Task: estimate the r²SCAN+rVV10 result for a lone Al adatom on free-standing phosphorene-like (puckered) monolayer GeS (remark: the same atoms are lower as another defect; not checked against measurements).
Answer: binding energy of the free neutral atom to the sheet (positive if bound) 1.91 eV